Computed values

C16H16N2O4 in P-1; r2SCAN (remark: doubtful); conduction-band effective mass: 4.22 m0
C10H14N4O3 in P-1; HSE06+D3(BJ); conduction-band effective mass: 1.51 m0
C3Br5AuClN in P21/m; HSE06+D3 (remark: doubtful: the cell's symmetry or starting geometry may have kept it from a lower structure); conduction-band effective mass: 1.49 m0
SnZrO3 in P4mm; LDA; conduction-band effective mass: 0.35 m0